First-principles data

| Formula | Case | Theory | Remark | Result |
|---|---|---|---|---|
| hydroxylated α-cristobalite SiO2(101) (single silanols, 4.9 OH/nm²) | Si atom (in C4H11O2Si; bonded to 2 O and C, and to O of the surface) of the adsorbed product of the step O-Si(nPr)(OMe)2* + H2O → O-Si(nPr)(OH)(OMe)* + MeOH (earlier: Si(nPr)(OMe)3 binds at O-H and loses OMe as MeOH), θ = 0.61 nm⁻² | r2SCAN on r2SCAN+rVV10 geometries | the product may have lower forms | atoms-in-molecules (AIM) charge on Si in the ground state 3.09 e; Bader charge of Si with the core hole (hole charge included) 2.93 e; increase in the adsorbate's Bader electron population with the core hole (an overestimate of the charge transfer) 0.22 |
| fluorine-passivated Si(100)-2×1 surface with a single F on every dimer atom | surface Si atom (bonded to 3 Si, and to O of the adsorbate; 1.4 Å below the adsorbate-free surface's top heavy atom) beside reacted AlMe2(OiPr) (turned into C5H13AlFO (with F from the slab, on Si)), θ = 0.85 nm⁻² | r2SCAN on r2SCAN+rVV10 geometries | other products may be lower | atoms-in-molecules (AIM) charge on Si in the ground state 0.89 e; Bader charge of Si with the core hole (hole charge included) -0.22 e |
| amorphous Si3N4 bearing 4.3 NH2 groups and 4.3 NH groups per square nanometer | surface Si atom (bonded to 3 N, and to F of the adsorbate; 1.8 Å below the adsorbate-free surface's top heavy atom) beside reacted hexafluorobutadiene (split into C4F5 (on N) and F (on Si)), θ = 0.86 nm⁻² | r2SCAN on r2SCAN+rVV10 geometries | one small patch, and a learned potential made the glass; the surface is metastable, as it has a lower form; other products may be lower | atoms-in-molecules (AIM) charge on Si in the ground state 3.11 e; Bader charge of Si with the core hole (hole charge included) 3.08 e |